Computed values

Q: What does PBE give for the (100) surface plane of AgCuAs2S2 (Pmn21, orthorhombic) (7.8 Å film)?
A: The surface formation energy is 0.32 J m⁻².

Task: estimate the PBE+D3 result for the (110) surface of thortveitite-type Cd2As2O7 (C2/m) (16.7 Å film).
Answer: surface formation energy 0.57 J m⁻²

Task: estimate the PBE result for the (111) surface plane of Tl2SnCl6 (Fm-3m, cubic) (5.9 Å film).
Answer: surface formation energy 0.02 J m⁻²

Task: estimate the EAM (force field) result for the (001) surface of TaW2 (Fmmm) (6.8 Å film).
Answer: surface formation energy 2.52 J m⁻²

Task: estimate the PET-OMat-S (machine-learned potential) result for the (11-20) surface of MgSiAs2 (P3m1) (10.1 Å film).
Answer: surface formation energy 0.25 J m⁻²

Task: estimate the non-SCC DFTB (tight binding) result for the (100) surface plane of rutile-type SiO2 (12.7 Å film).
Answer: surface formation energy 0.88 J m⁻²
In the lab, SiO2 (amorphous) shows a mean surface energy of 0.27 J/m² (surface enthalpy).

Q: What does PBEsol give for the (110) surface of Li3Ag2 (P4/mmm) (8.9 Å film)?
A: The surface formation energy is 0.69 J m⁻².

Task: estimate the r²SCAN+D3(BJ)-ATM result for the (010) surface plane of Na2LiRh3O6 (C2/m, monoclinic) (4.7 Å film).
Answer: surface formation energy 2.25 J m⁻²

Task: estimate the SevenNet-0 (machine-learned potential) result for the (11-20) surface plane of CuAl3 (R-3m, rhombohedral) (5.7 Å film).
Answer: surface formation energy 0.88 J m⁻²

Q: What does r2SCAN give for the (11-20) surface plane of HfZrCN (R3m, rhombohedral) (8.2 Å film) (remark: doubtful: it includes the strain energy of another functional's geometry)?
A: The surface formation energy is 3.26 J m⁻².

Q: What does WC give for the (11-20) surface plane of Mg2Zn2S3Se (P3m1, trigonal) (9.8 Å film)?
A: The surface formation energy is 0.57 J m⁻².

Task: estimate the MEAM (force field) result for the (11-20) surface plane of Nb4C3 (R-3m, rhombohedral) (7.8 Å film).
Answer: surface formation energy 2.50 J m⁻²